{"formula": "a free-standing (001) film of 6 cation layers cut from tetragonal (P42/nmc) ZrO2", "case": "indexed on a 3.6 × 3.6 × 5.2 Å cell, with 1 × (O replaced by 2 Cl) on each face per 26 Å² cell", "xc": "r2SCAN+rVV10", "remark": "the same calculation in HSE06 missed its lab check; it may have no barrier to the lower form; only metastable; the k-mesh can miss a band edge", "IP (bulk VBM, average of both sides) [eV]": 9.43}
{"formula": "free-standing (001) slab of tetragonal (P42/nmc) HfO2 with 6 cation layers", "case": "indexing cell 3.6 × 3.6 × 5.2 Å, biaxial strain: -3%, adsorbates: none", "xc": "r2SCAN+rVV10", "remark": "the same calculation in HSE06 missed its lab check; the k-mesh can miss a band edge", "IP (bulk VBM, average of both sides) [eV]": 8.27}
{"formula": "freestanding (100)-oriented nonpolar Pbcn Hf0.5Zr0.5O2 thin film with a thickness of 6 cation layers", "case": "clean film at a biaxial strain of +3%, Hf planes alternating with Zr planes, indexed to a 4.9 × 5.7 × 5.2 Å bulk cell", "xc": "one-shot HSE06 on r2SCAN+rVV10 orbitals and geometries", "remark": "this method missed its lab check; the k-mesh can miss a band edge", "IP (bulk VBM, average of both sides) [eV]": 8.69}